Calculated properties

According to r2SCAN+rVV10, Pca2₁ Hf0.5Zr0.5O2 with 12.5% Sc on cation sites, compensated by vacancies on 3.12% of O sites (film orientation (001), biaxial strain 0%, alloy model: one Hf14Zr14Sc4O62 SQS, domain state: single, tensor axes: 1 = long axis, 3 = P direction from the fluorite reference) (remark: not checked against measurements) has a piezoelectric tensor component e31 of 0.78 C m⁻², a piezoelectric tensor component e32 of -1.44 C m⁻², a piezoelectric tensor component e15 of 0.11 C m⁻² and a piezoelectric tensor component e24 of 0.81 C m⁻².